First-principles data

r2SCAN+rVV10 predicts that a film of hexagonal rhenium (10-11) on corundum-type Mg4Nb2O9 (0001) (remark: this method failed a lab check: work of separation) has an interfacial work of separation of 1.71 J/m2.
r2SCAN+rVV10 gives P21212 Pd7Se4(100) on I-42m Cu2WS4(001) (remark: this method failed a lab check: work of separation) an interfacial work of separation of 0.783 J/m2.
r2SCAN+rVV10 gives a film of cubic titanium nitride (100) on orthorhombic PtGeSe (010) (remark: this method failed a lab check: work of separation) an interfacial work of separation of 1.23 J/m2.
r2SCAN+rVV10 gives Pm-3m CoAl(110) on P4/mmm FePt(001) an interfacial work of separation of 4.49 J/m2, a shortest distance across the interface of 2.27 angstrom and a contact potential across the interface of 0.510 eV.
r2SCAN+rVV10 gives a film of 1T'-MoTe2 (001) on hexagonal gallium(II) sulfide (0001) (remark: this method failed a lab check: work of separation) an interfacial work of separation of 0.271 J/m2.
r2SCAN+rVV10 predicts that P42/m PdS(101) on Fd-3m Si(110), fit 2 has an interfacial work of separation of 2.06 J/m2, a shortest distance across the interface of 2.21 angstrom and a dipole potential step across the interface of 0.326 eV.
r2SCAN+rVV10 predicts that a film of trigonal hafnium disulfide (0001) on monoclinic manganese phosphorus trisulfide (001) has an interfacial work of separation of 0.315 J/m2, a shortest distance across the interface of 3.71 angstrom and a dipole potential step across the interface of 0.134 eV.
r2SCAN+rVV10 predicts that a film of hexagonal barium nickelate (10-10) on rhombohedral La4Ti3O12 (0001) has an interfacial work of separation of 1.03 J/m2, a shortest distance across the interface of 2.65 angstrom and a dipole potential step across the interface of -1.14 eV.
r2SCAN+rVV10 predicts that a film of tetragonal tantalum tetratelluride (100) on bcc tungsten (100), fit 2 has an interfacial work of separation of 2.93 J/m2, a shortest distance across the interface of 2.66 angstrom and a contact potential across the interface of 0.446 eV.
r2SCAN+rVV10 gives P21/m HfSe3(001) on Fm-3m MgS(100) an interfacial work of separation of 0.355 J/m2, a shortest distance across the interface of 3.21 angstrom and a dipole potential step across the interface of -0.475 eV.
r2SCAN+rVV10 predicts that a film of cubic ScPd3 (100) on marcasite-type copper diselenide (101) has an interfacial work of separation of 2.50 J/m2, a shortest distance across the interface of 2.42 angstrom and a contact potential across the interface of -1.06 eV.
r2SCAN+rVV10 gives I4/m Ta4N5(001) on Fdd2 TiP2S6(110) (remark: this method failed a lab check: work of separation) an interfacial work of separation of 1.01 J/m2.